Simulation summary

r2SCAN+rVV10 gives F-43m ZnSe(110) on I-42d ZnSnP2(110) (remark: not checked against measurements) a VBO (film relative to the substrate) of -0.49 eV and a CBO (film relative to the substrate) of 0.00 eV. r2SCAN+rVV10 predicts that tetragonal TiAl(001) on top of trigonal Mg$_3$Nb$_6$O$_{11}$(01$\bar{1}$2) has a closest atomic contact across the interface of 1.93 Å and an interfacial dipole of 1.62 eV. r2SCAN with HSE06 band edges gives a TaSi$_2$ contact on Si(100), with segregated Bi (remark: this method failed its lab check) a Schottky barrier to the conduction band of 0.49 eV and a Schottky barrier to the valence band of 0.63 eV. r2SCAN+rVV10 with HSE06 band edges predicts that cubic MgS(100) grown on tetragonal BaSrTi$_2$O$_6$(110) [perovskite (100)] has a VBO (film relative to the substrate) of 1.58 eV and a CBO (film relative to the substrate) of 2.11 eV. r2SCAN+rVV10 gives cubic LiCl(100) on top of orthorhombic antiperovskite Ba$_3$GeO(010) a work per unit area to separate the interface into two free surfaces of 0.34 J m⁻², a closest atomic contact across the interface of 1.77 Å and an interfacial dipole of -0.73 eV. HSE06 gives interstitial H at the Ag(110)/GaAs(110) interface (2.2×10¹⁴ cm⁻²) (remark: another sort of site lies lower; an idealized interface; the same calculation in r2SCAN failed its lab check on Si and Ge) a ΔE$_{seg}$ (GaAs bulk → interface) of -1.65 eV, a solute segregation energy ΔE$_{seg}$ referenced to a bulk-like site in Ag of -0.44 eV and a partition energy ΔE (in Ag − in GaAs) of -1.21 eV. r²SCAN predicts that substitutional O on the P site at the In$_{0.5}$Al$_{0.5}$P/In$_{0.5}$Ga$_{0.5}$P(001) interface (1.55×10¹⁴ cm⁻²) has a ΔE$_{seg}$ (In$_{0.5}$Ga$_{0.5}$P bulk → interface) of -0.89 eV, a ΔE$_{seg}$ (In$_{0.5}$Al$_{0.5}$P bulk → interface) of -0.01 eV, a solute energy within In$_{0.5}$Al$_{0.5}$P referenced to that within In$_{0.5}$Ga$_{0.5}$P of -0.88 eV and a change in the band offsets of In$_{0.5}$Al$_{0.5}$P relative to In$_{0.5}$Ga$_{0.5}$P of 0.01 eV. r2SCAN+rVV10 with HSE06 band edges gives monolayer WSi$_2$N$_4$ on an Al(110) electrode (remark: this method failed a lab check: a barrier's change between two contacts, against spectra) a Schottky barrier to the conduction band of 0.833 eV and a Schottky barrier to the valence band of 1.861 eV. r²SCAN gives Sn substituting for Ga at the Pt(110)/β-Ga$_2$O$_3$(100) interface (1.89×10¹⁴ cm⁻²) (remark: a lone dopant may differ; an idealized interface; this method failed its lab check on Si and Ge) an electron Schottky barrier height of 0.53 eV and a Schottky barrier height for holes of 2.49 eV. r2SCAN+rVV10 gives hexagonal Cd(10$\bar{1}$0) on top of tetragonal Cu$_2$CdGeSe$_4$(001) a closest atomic contact across the interface of 2.65 Å and an interfacial dipole of -0.27 eV. r2SCAN+rVV10 with HSE06 band edges gives vacancy-ordered double perovskite Cs$_2$ZrCl$_6$(110) grown on tetragonal GeO$_2$(100) a VBO (film relative to the substrate) of 1.44 eV and a CBO (film relative to the substrate) of 2.62 eV. r2SCAN with HSE06 band edges gives a film of Mo$_3$Ir on ZrO$_2$ (remark: a learned potential made the glass; doubtful) a Schottky barrier to the valence band of 3.865 eV. r2SCAN with HSE06 band edges gives TaSi2 on Si(110), with segregated Pd (remark: this method failed its lab check) a Schottky barrier to the conduction band of 0.63 eV and a Schottky barrier to the valence band of 0.48 eV. r2SCAN+rVV10 predicts that cubic LaPt$_2$(111) on top of rhombohedral ZnSnF$_6$(01$\bar{1}$2) (remark: this method failed a lab check: work of separation) has a work per unit area to separate the interface into two free surfaces of 3.32 J m⁻². r2SCAN+rVV10 predicts that the Al$_3$Sc(111)–ζ-Fe2N-structured Mo$_2$C(101) interface has an interfacial spacing d of 1.72 Å. r2SCAN with HSE06 band edges predicts that RhRu on amorphous SiO2 (remark: a learned potential made the glass; doubtful) has a Schottky barrier to the valence band of 4.911 eV. r²SCAN gives a ScPd contact on AlAs(001) an interfacial energy γ of 0.31 J m⁻². r2SCAN+rVV10 predicts that the Rh(001)–β-YF3-structured YF$_3$(001) interface (remark: this method failed a lab check: a work of adhesion's change between two substrates) has a reversible work per unit area to separate the interface into two free surfaces of 0.81 J m⁻², a work of adhesion (lesser of the work of separation and twice the metal surface energy) of 0.81 J m⁻² and a Young's contact angle of 137 °. r2SCAN+rVV10 gives monolayer MoS$_2$ on a Ni(111) electrode a W$_{ad}$ (unrelaxed) of 1.430 J m⁻², a height of the monolayer above the substrate surface of 2.078 Å, a work function Φ of the contact of 5.031 eV and a vacuum level shift on adding the 2D layer of -0.082 eV. r2SCAN+rVV10 with HSE06 band edges predicts that the Tl(0001)–olivine-structured Mg$_2$SiO$_4$(100) interface has a Schottky barrier to the conduction band of 3.10 eV. r2SCAN with hybrid band edges gives the SiZrO$_4$/4H-SiC interface (remark: a learned potential made the glass; this method failed a lab check: barrier for electrons) a CBO (insulator relative to the semiconductor) of 1.267 eV. r2SCAN+rVV10 gives a bilayer with MoTeS on top of WSe$_2$ a binding energy E$_b$ of 17.75 meV/Å^2, a vdW gap width of 3.421 Å and an interfacial dipole of 0.108 eV. r2SCAN with HSE06 band edges predicts that a LaC$_2$ contact on InAs(110) (remark: this method failed its lab check) has a Schottky barrier to the conduction band of -0.72 eV and a Schottky barrier to the valence band of 0.97 eV. r2SCAN+rVV10 with HSE06 band edges predicts that hexagonal Cr$_2$AlC(10$\bar{1}$0) on an orthorhombic SrBi$_2$Ta$_2$O$_9$(110) substrate (remark: this method failed a lab check: a barrier's change between two metals on one substrate) has a Schottky barrier to the conduction band of 0.18 eV and a Schottky barrier to the valence band of 3.56 eV.